compound & symmetry & case & theory & r2SCAN molecular adsorption energy of H$_{2}$ [eV] \\
\hline
Cs$_{5}$Au$_{6}$ intermetallic & Cmmm, no. 65 & (010) surface & DFT (r2SCAN) & -0.06 \\
praseodymium molybdenum oxide (Pr$_{2}$Mo$_{4}$O$_{15}$) & P$\bar{1}$, no. 2 & (001) surface & DFT (r2SCAN) & -0.15 \\
PrYMg$_{6}$ intermetallic & R$\bar{3}$m, no. 166 & (01$\bar{1}$8) surface & DFT (r2SCAN) & -0.25 \\
titanium chromium carbide (TiCrC$_{2}$) & R$\bar{3}$m, no. 166 & (10$\bar{1}$4) surface & DFT (r2SCAN) & -0.15 \\
Mg2ZrO4 & P4122 & (110) surface & DFT (r2SCAN) & -0.12 \\
MgZrZn$_{2}$ intermetallic & P4/mmm, no. 123 & (100) surface & DFT (r2SCAN) & -0.41 \\
HfTiN2 & R-3m & (10-14) surface & DFT (r2SCAN) & -0.14 \\
zirconium copper germanide (ZrCuGe) & Pnma, no. 62 & (210) surface & DFT (r2SCAN) & -0.37 \\
Nb$_{3}$W$_{5}$ intermetallic & R3m, no. 160 & (11$\bar{2}$0) surface & DFT (r2SCAN) & -0.34 \\
SrCdGa$_{3}$ intermetallic & I$\bar{4}$m2, no. 119 & (112) surface & DFT (r2SCAN) & -0.10 \\
ordered In$_{0.5}$Al$_{0.5}$N (102) surface & I$\bar{4}$2d, no. 122 & - & DFT (r2SCAN) & -0.18 \\
Sc$_{6}$As$_{2}$S (310) surface & C2/m, no. 12 & - & DFT (r2SCAN) & -0.21 \\
chalcopyrite CuAlS$_{2}$ (110) surface & - & - & DFT (r2SCAN) & -0.08 \\
scandium iron arsenide (Sc$_{6}$FeAs$_{2}$) & P$\bar{6}$2m, no. 189 & (10$\bar{1}$0) surface & DFT (r2SCAN) & -0.15 \\
Er$_{2}$Co$_{2}$Sn intermetallic & Cmmm, no. 65 & (010) surface & DFT (r2SCAN) & -0.11 \\
ordered ZnSe$_{0.8}$S$_{0.2}$ (210) surface & I$\bar{4}$, no. 82 & - & DFT (r2SCAN) & -0.05 \\